DFT results

* copper(I) oxide (Cu2O) (Pn-3m, cubic), point defect Re_Cu, 1 in 16: r2SCAN+SOC substitutional energy 3.4 eV
* PdAl5 intermetallic (I4/mcm, tetragonal), point defect Ni_Pd, 1 in 8: DFT-PBEsol substitutional energy 0.4 eV
* tavorite-type LiCoSO4F, point defect Fe_Co (site 1 of 2), 1 in 4: DFT-PBEsol substitutional energy -0.7 eV
* Ga2Al4N3As3 (P3m1), Si substituting for Al (next to 4 As), 1 in 12: vdW-DF3-opt1 (remark: doubtful: it includes the strain energy of another functional's geometry) substitutional energy 0.9 eV
* BaTl2S2 (R-3m), Zn substituting for Tl, 1 in 14: rVV10 substitutional energy 0.9 eV
* AgCu2PS4 (Pmn21, orthorhombic), point defect Mo_P, 1 in 4: MACE-MPA-0 (machine-learned potential) substitutional energy -0.3 eV
* BaYZn2Ge2 (P63/mmc), Ag substituting for Zn, 1 in 12: DFT-r2SCAN substitutional energy 0.2 eV
* TaV2 Laves phase (Fd-3m, cubic), point defect Cd_V, 1 in 16: MS-B86bl (remark: doubtful: it includes the strain energy of another functional's geometry) substitutional energy 1.2 eV